Task: estimate the r2SCAN+rVV10 result for the reaction Hf(NMe2)4 → Hf(NMe2)3* + NMe2* (Hf(NMe2)4 = tetrakis(dimethylamido)hafnium) at a full inhibitor layer of diethyl disulfide (bound by Et2S2 → 2 C2H5S*; 2.7 per nm²) on pristine W(110) (slab cell with a surface area of 1.48 nm²) (remark: the inhibitors move aside, over an unknown barrier).
Answer: interatomic distance between the reacting hafnium and nitrogen atoms at the transition state 2.87 Å and interatomic distance between the reacting nitrogen and tungsten atoms at the transition state 2.15 Å

Task: estimate the transition-state theory on rev-vdW-DF2//r2SCAN+rVV10 result for the reaction HfCp(NMe2)3 → C11H22HfN3* + H* (by C-H scission; HfCp(NMe2)3 = (cyclopentadienyl)tris(dimethylamido)hafnium) at a full inhibitor layer of octylphosphonic acid (bound by OctPO3H2 → PC8H18O3* + ½ H2; 5.7 per nm²) on pristine Ru(0001) (1.57 nm² surface unit cell, gas-phase pressure of 10 Pa) (remark: not checked against measurements; a structure isn't fully relaxed; a surface atom is drawn up, over an unknown barrier; from a constrained structure, not a true saddle; with estimated vibrations).
Answer: Arrhenius activation energy of the surface reaction starting from the adsorbed state at 250 °C 8.85 eV, log10 of the first-order rate constant for reaction of the adsorbed species, in s⁻¹, at 250 °C -76.9 and log10 γ (γ = reaction probability per collision) at 250 °C -93.0

Task: estimate the transition-state theory on optB88-vdW//r2SCAN+rVV10 result for the reaction [C2H3O2]H* + Ru(EtCp)2 → [C2H3O2]Ru(EtCp)* + EtCpH (Ru(EtCp)2 = bis(ethylcyclopentadienyl)ruthenium) at a full inhibitor layer of acetic acid (bound by AcOH + OH* → C2H3O2* + H2O; 3.9 per nm²) on amorphous Ta2O5 with 4.7 OH per nm² (1.27 nm² cell, gas at 10 Pa) (remark: not checked against measurements; one patch of a glass that a learned potential made; the reference layer relaxed to a lower form; the slab has a lower form; with estimated vibrations).
Answer: lg(k_des/s⁻¹) for gaseous product desorption, T = 250 °C 8.8 and log10 γ (γ = reaction probability per collision) at 250 °C -9.5

Q: What does transition-state theory on optB88-vdW//r2SCAN+rVV10 give for MoCl5 adsorbed on TiN(111):F (one F in each N site of the next layer to grow) (0.93 nm² surface unit cell, gas-phase pressure of 10 Pa) (remark: not checked against measurements)?
A: The log10 of the equilibrium fractional coverage by the intact molecule at 250 °C, ignoring reactions is -6.6.

Task: estimate the rev-vdW-DF2//r2SCAN+rVV10 result for the reaction Ru(EtCp)2 → Ru(EtCp)* + EtCp* (Ru(EtCp)2 = bis(ethylcyclopentadienyl)ruthenium) on hydroxylated monoclinic HfO2(-111), with 2.3 terminal OH and 2.3 bridging OH per nm² (1.31 nm² cell) (remark: not checked against measurements).
Answer: reaction energy from the separated reactants to the adsorbed products, with the surface annealed 1.04 eV

Task: estimate the r2SCAN+rVV10 result for the reaction O-H* + Hf(NEtMe)4 → O-Hf(NEtMe)3* + HNEtMe (Hf(NEtMe)4 = tetrakis(ethylmethylamido)hafnium) on a-InGaZnO4 (6.9 OH/nm²) (slab cell with a surface area of 2.33 nm²) (remark: not checked against measurements; one patch of a glass that a learned potential made; the slab has a lower form).
Answer: overall energy change from isolated reactants to isolated products (with annealing of the surface) -2.90 eV

Task: estimate the transition-state theory on ωB97M-V//r2SCAN+rVV10 result for (cyclopentadienyl)indium adsorbed on a full inhibitor layer of aniline (bound by aniline + OH* → C6H6N* + H2O; 4.5 per nm²), less one molecule per cell, on a-Al2O3 (7.2 OH/nm²) (slab cell with a surface area of 1.11 nm²) (remark: not checked against measurements; one patch of a glass that a learned potential made; the slab has a lower form; with estimated vibrations).
Answer: Arrhenius activation energy E_a,des for desorption of the intact molecule, T = 250 °C 0.38 eV, common logarithm of k_des in s⁻¹ for the molecularly adsorbed species leaving intact at 150 °C 11.5, common logarithm of k_des in s⁻¹ for the molecularly adsorbed species leaving intact at 250 °C 12.4 and common logarithm of k_des in s⁻¹ for the molecularly adsorbed species leaving intact at 350 °C 13.0

Q: What does transition-state theory on rev-vdW-DF2//r2SCAN+rVV10 give for the reaction Si3H8 → SiH2(SiH3)* + SiH3* (opening one of the surface's Si-Si bonds) on H–Si(110) (every top-layer Si singly H-terminated) (1.25 nm² surface unit cell, gas-phase pressure of 10 Pa) (remark: this method missed its lab check on sticking probabilities; with estimated vibrations)?
A: The log10 of the net turnover frequency in s⁻¹ at 150 °C, neglecting competing reactions is -31.0, the log10 of the net turnover frequency in s⁻¹ at 250 °C, neglecting competing reactions is -25.2, the log10 of the net turnover frequency in s⁻¹ at 350 °C, neglecting competing reactions is -21.2 and the log10 of the net turnover frequency in s⁻¹ at 450 °C, neglecting competing reactions is -18.8.

Q: What does transition-state theory on optB88-vdW//r2SCAN+rVV10 give for the reaction [C2H3O2]* + Hf(OiPr)4 → OiPr* + [C2H3O2]Hf(OiPr)3* (Hf(OiPr)4 = tetraisopropoxohafnium) at a full inhibitor layer of acetic acid (bound by AcOH → C2H3O2* + ½ H2; 6.7 per nm²) on bare Cu(111) (1.48 nm² cell, gas at 10 Pa) (remark: not checked against measurements; a lower path may exist; a product has no bond to the surface, and might desorb; with estimated vibrations)?
A: The log10 of the net turnover frequency in s⁻¹ at 150 °C, neglecting competing reactions is -26.2, the log10 of the net turnover frequency in s⁻¹ at 250 °C, neglecting competing reactions is -22.0 and the log10 of the net turnover frequency in s⁻¹ at 350 °C, neglecting competing reactions is -19.1.

Q: What does transition-state theory on rev-vdW-DF2//r2SCAN+rVV10 give for the reaction MoO2Cl2 → MoO2Cl* + Cl* at a full inhibitor layer of butanethiol (bound by BuSH → C4H9S* + ½ H2; 5.7 per nm²), less one molecule per cell, on pristine Ir(111) (1.59 nm² surface unit cell, gas-phase pressure of 10 Pa) (remark: not checked against measurements; from a constrained structure, not a true saddle; the adsorbed precursor is ionized, so this holds only at about one per cell; the top may be a constrained point on the way into the layer; with estimated vibrations)?
A: The Arrhenius activation energy of the surface reaction starting from the adsorbed state at 400 °C is 0.61 eV, the log10 of the first-order rate constant for reaction of the adsorbed species, in s⁻¹, at 400 °C is 7.6 and the log10(forward TOF / s⁻¹) at 400 °C, without the back reaction is 0.3.

Q: What does transition-state theory on r2SCAN+rVV10 give for MoO2Cl2 adsorbed on a full inhibitor layer of (dimethylamino)dimethyl(3,3,3-trifluoropropyl)silane (bound by SiMe2(C2H4CF3)(NMe2) → SiC7H15NF3* + ½ H2; 2.0 per nm²), less one molecule per cell, on pristine Mo(110) (1.54 nm² surface unit cell, gas-phase pressure of 10 Pa) (remark: not checked against measurements; with estimated vibrations)?
A: The log10 of the equilibrium fractional coverage by the intact molecule at 400 °C, ignoring reactions is 0.0.

Q: What does optB88-vdW//r2SCAN+rVV10 give for the reaction Ru(tmm)(CO)3 → Ru(tmm)(CO)2* + CO (Ru(tmm)(CO)3 = tricarbonyl(trimethylenemethane)ruthenium) on hydroxylated hexagonal La2O3(0001), with 10.0 OH per nm² (1.20 nm² cell) (remark: r2SCAN+rVV10 missed its lab check on barriers; a lower path may exist; other bonds change too; the slab has a lower form; the surface has many forms, and lower ones may exist)?
A: The TS energy relative to separated reactants is 0.65 eV.

Task: estimate the optB88-vdW//r2SCAN+rVV10 result for methoxo(methyl)bis(methylcyclopentadienyl)hafnium adsorbed on fully OH-covered 4H-SiC(0001) with one OH on each top Si site (slab cell with a surface area of 0.98 nm²) (remark: not checked against measurements; on the hexagonally stacked one of this polytype's two terraces).
Answer: energy of molecular adsorption, with negative values meaning bound -1.02 eV

Q: What does HSE06-D3(BJ)//r2SCAN+rVV10 give for the reaction Mo(CO)3(cht·H)* + H2 → Mo(CO)2(cht·H)(H2)* + CO on amorphous TiO2 with 4.1 OH per nm², carrying the product of O-H* + Mo(cht)(CO)3 → O-Mo(CO)3(cht·H)* (1.46 nm² cell) (remark: not checked against measurements; one patch of a glass that a learned potential made)?
A: The E(adsorbed products) − E(separated reactants) is 0.56 eV, the reaction energy including product desorption, relative to the separated reactants is 0.92 eV and the E_des of the gaseous product is 0.35 eV.

Q: What does r2SCAN+rVV10 give for the reaction Mo(CO)6 → MoC6O6(NH2)* (in which the surface's Si-N bond parts, with what it took from the surface in brackets) on SiO2(101) (α-cristobalite, NH2 coverage 4.9 nm⁻²) (slab cell with a surface area of 1.63 nm²) (remark: the slab has a lower form; the surface is metastable, as it has a lower form)?
A: The q_B(reacting Si, TS) from Bader charge analysis is 3.32 e, the q_B(reacting N, TS) from Bader charge analysis is -1.31 e, the q_B(reacting C, TS) from Bader charge analysis is 0.88 e and the q_B(reacting O, TS) from Bader charge analysis is -1.32 e.

Task: estimate the optB88-vdW//r2SCAN+rVV10 result for the reaction O-H* + Ru(EtCp)(dmpd) → O-Ru(dmpd)* + EtCpH (Ru(EtCp)(dmpd) = (2,4-dimethylpentadienyl)(ethylcyclopentadienyl)ruthenium) on hydroxylated monoclinic ZrO2(-111), with 4.5 bridging OH per nm² (1.33 nm² cell) (remark: r2SCAN+rVV10 missed its lab check on barriers; crowded by its periodic images).
Answer: activation energy E_a referenced to the adsorbed state 1.58 eV and TS energy relative to separated reactants 0.47 eV